DFT results

compound  symmetry  system  theory  remark  result
(100)-oriented WCo2Pt surface  #119  slab thickness = 7.3 Å  r2SCAN+rVV10  -  electron work function 4.98 eV
Ru5Co3Ge2Si6  #99  -  MACE-MPA-0 (machine-learned potential)  -  polycrystalline shear modulus in the Voigt-Reuss-Hill approximation 84.11 GPa; Young's modulus (Voigt–Reuss–Hill average) 228.3 GPa; stiffness matrix element C11 422.2 GPa; stiffness matrix element C12 179.2 GPa; stiffness matrix element C13 195.9 GPa; stiffness matrix element C33 415.5 GPa
SrCuO2  Cmmm  -  r2SCAN meta-GGA  -  θD^el 497.1 K
Sr2Ag3Zn  Fmmm  -  BEEF-vdW  -  DOS within ~0.4 eV of EF 0.515 states/eV per atom
Cd3HgZn2Se6  #8  neutral vacant cadmium site (Va(Cd)) (site 2 of 3), 36-atom host supercell  HSE06 hybrid DFT  doubtful: the moment doesn't fit the electron count, so bands are partly filled on this k-mesh  calculated maximum gap around the Fermi energy 1.226 eV; calculated HOMO-LUMO gap 0.000 eV; M_tot per cell 1.248 μB; highest spin moment of any atom 0.251 μB
CaLa2Pt2  P4/mbm  (101) surface, 14.4 Å film  HSE06 hybrid DFT  -  electron work function 2.80 eV
Ti8Sn  #139  neutral tin antisite on the titanium site (Sn(Ti)) (next to 2 Sn and 10 Ti), in the tin-rich limit, using a cell of 27 atoms  r2SCAN+SOC  doubtful: it includes the strain energy of another functional's geometry  defect formation enthalpy ΔHf -0.60 eV
V2CrMn  #123  -  GGA-PBEsol  -  DOS within ~0.4 eV of EF 0.637 states/eV per atom